First-principles data

Crystal & Theory & Remark & Result \\
\hline
oxygen on a monolayer of Re on Pt on Pd(111) at -2% strain & the mean of r2SCAN and BEEF-vdW & may be unconverged & work function at 1/4 ML relative to the clean surface -0.13 eV \\
Ge hopping along Si⁰-Ge(for Si³⁺)-CH2(for O) at a Si(110)/SiO2 interface, model G (entry 7: Si-Si 2.42 Å, Si-O-Si 128°) at +4.0% strain & HSE & - & formation energy (reference: atom in c-Si) 1.91 eV; final-state energy relative to the initial state of the hop 0.0111 eV \\
P for Si in plane 5 (site 1, with 2 Ge and 2 Si as neighbours) at a contact of amorphous Ti0.33(Si,Ge)0.67 on Si0.5Ge0.5, sample 2 & HSE06 with spin–orbit coupling & - & ΔE_seg (bulk reference) -0.656 eV; change in electron Schottky barrier height -1.30 eV \\
gallium replacing silicon at site 1 (surrounded by 1 Ge and 3 Si) in atomic layer 1 of sample 3 of an amorphous Ti0.33(Si,Ge)0.67 contact on Si0.5Ge0.5 & a tunnelling model on HSE06 with spin–orbit coupling & - & log10 of the specific contact resistivity in Ω·cm² -9.11 \\
second configuration of the Mo Σ7(123) GB with C segregated to interstitial site 2 & r²SCAN & - & E_seg per defect -1.89 eV; grain-boundary free volume 0.365 Å; specific resistance 0.8324 fΩ m² \\
Se for Si in the film (site 10, with 7 Ni and 2 Si as neighbours) at a contact of amorphous Ni0.50Si0.50 on Si, sample 3 & a tunnelling model on r2SCAN (VASP, relaxed) & - & log10 of the specific contact resistivity in Ω·cm² -8.88 \\
a Σ17(530) grain boundary in W with F in hole 1 and Cl for its tight atom & PET-MAD (a learned potential) & - & E_seg per defect -3.98 eV; grain boundary formation energy -1.89 J/m^2; grain-boundary free volume 1.10 Å \\
S for Si in plane 4 (site 6, with 4 Si as neighbours) at a contact of amorphous Ti0.50Si0.50 on Si, wide sample 8 & a tunnelling model on HSE06 (VASP, unrelaxed) & - & log10 of the specific contact resistivity in Ω·cm² -9.34 \\